First-principles data

HSE06 ΔSCF on r²SCAN geometries run on a-InGaZnO4 (cooling rate 270 K/ps), Ga atom (neighbours O at 1.85, 1.86 and 1.87 Å; H at 1.57 Å; nearest metal Zn at 2.63 Å; 1.57 Å from the defect) at interstitial H (charge -1; as H on metal; nearest metals Ga at 1.6 Å, Ga at 2.0 Å, In at 2.6 Å, Zn at 3.5 Å and Zn at 3.5 Å) (remark: not checked against measurements; a learned potential made the glass; usually not the lowest form at this charge; without the cell's charged background, about 0.2 eV higher per unit of positive charge) finished: Ga 2p chemical shift in binding energy, referenced to the average of all Ga sites in the defect-free film = -0.30 eV